compound & case & theory & remark & absolute difference in E$_{vac}$ between the top and bottom surfaces [eV] \\
\hline
a free-standing (010) film of 6 cation layers cut from polar orthorhombic (Pca21) HfO2 & polar axis c, with 1 HCl taken up on each face per 26 Å² cell & LDA on r²SCAN+rVV10 geometries & not checked against measurements; sensitive to the arrangement of H & 0.00 \\
a free-standing (100) film of 8 cation layers cut from tetragonal (P42/nmc) ZrO2 & indexed on a 3.6 × 3.6 × 5.2 Å cell, with 1 HCl taken up on each face per 37 Å² cell & r²SCAN on r²SCAN+rVV10 geometries & not checked against measurements; sensitive to the arrangement of H & 0.01 \\
unsupported 8-cation-layer Hf$_{0.5}$Zr$_{0.5}$O$_2$ (112) slab cleaved from the tetragonal P42/nmc phase & indices in the a, b, c = 3.6, 3.6, 5.2 Å setting, Hf/Zr alternating plane by plane, after adsorption of 5 H$_2$O per side per 37 Å² cell & PBEsol on r²SCAN+rVV10 geometries & not checked against measurements; the film left that phase as it relaxed, and what it became depends on the search; some molecules are loosely bound and turn easily; sensitive to the arrangement of H & 0.01 \\